rearranged form of bare monoclinic HfO2(001), then modified (O replaced by 2 Cl: 5.7 per nm²), recoil ejection of HfCl from the surface, kick along the outward normal to the group HfCl as a whole, which has 2 Hf-O and 3 Hf-Cl bonds to the surface and whose Hf lies 2.26 Å below the highest atom, 1.06 nm² cell at 0 K by r²SCAN molecular dynamics (remark: not checked against measurements) → estimated kinetic energy of outward center-of-mass motion of escaped HfCl2O for a recoil of 10.79 eV 0.08 eV, estimated kinetic energy of outward center-of-mass motion of escaped HfCl2O for a recoil of 11.57 eV 0.60 eV, estimated kinetic energy of outward center-of-mass motion of escaped HfCl2O for a recoil of 12.98 eV 1.48 eV, estimated kinetic energy of outward center-of-mass motion of escaped HfCl2O for a recoil of 16.76 eV 4.27 eV, estimated kinetic energy of outward center-of-mass motion of escaped HfCl2O for a recoil of 24.96 eV 8.68 eV